Within DFT-PBEsol, the band of the Si-O stretch of OH bonded to Si (mixed with the bend of OH bonded to Si; motion of the slab's own bonds; the lower in wavenumber of 2 such; one mode per cell) at the reacting site after the step O-H* + MoOCl4 → O-MoOCl3* + HCl on hydroxylated α-cristobalite SiO$_{2}$(101) (single silanols, 4.9 OH/nm²) (1.6 nm² cell) (remark: such values missed their lab check in r2SCAN+rVV10; the product may have lower forms; less sure, as it couples to atoms that were held) is found to have a harmonic frequency ω of 843 cm⁻¹. Within r²SCAN+rVV10, the band of the bend of SiH bonded to Ge and two Si (2 modes per cell) at the reacting site after the step SiH2Cl2(g) → SiH2Cl* + Cl* (at two bonded surface atoms (bare Ge and bare Ge)) on otherwise hydrogen-terminated Si(110) surface (1.3 nm² cell) (remark: the product may have lower forms) is found to have an intensity-weighted ⟨ν̃_harm⟩ of 625 cm⁻¹ and a harmonic wavenumber with deuterium substituted for hydrogen of 468 cm⁻¹. A substitutional Si impurity at the Hf site in m-HfO$_{2}$ (charge -1, C1 symmetry, local vibrational mode: the 2nd highest of 2, mainly a stretch of O-Si) was studied in DFT (r2SCAN) (remark: its lab check passed, but had no case like this; may lie within the host's longitudinal optical band), where its harmonic frequency ω equals 844 cm⁻¹ and its harmonic frequency with the defect's ²⁸Si replaced by ³⁰Si equals 838 cm⁻¹. The band of the N-H stretch of NH bonded to Al and Hf (one mode per cell) at the reacting site after the step N-H* + Hf(NMe2)4 → N-Hf(NMe2)3* + HNMe2 on (NH$_{2}$ + H)/AlN(10$\bar{1}$0) at full coverage (one NH$_{2}$ atop each surface Al, one H atop each surface N) (0.9 nm² cell) was studied in r²SCAN+rVV10 (remark: noisy force constants; the product may have lower forms), where its harmonic frequency ω equals 3401 cm⁻¹, its Morse estimate of the anharmonic vibrational wave number equals 3241 cm⁻¹ and its harmonic wavenumber with deuterium substituted for hydrogen equals 2481 cm⁻¹. Within HSE06-D3(BJ), the band of the Si-Cl stretch of Cl bonded to Si (mixed with the torsion of NH2 bonded to Si; skeletal bend at Si bonded to two C, Cl and N; one mode per cell) at the reacting site after the step N-H* + SiMe3Cl → N-SiMe2Cl* + CH4 on (0001)-oriented β-Si$_{3}$N$_{4}$ with 6.0 NH$_{2}$ and 6.0 NH surface species per nm² (1.5 nm² cell) (remark: such values missed their lab check in r2SCAN+rVV10; the product may have lower forms; less sure, as it couples to atoms that were held) is found to have a harmonic frequency ω of 470 cm⁻¹.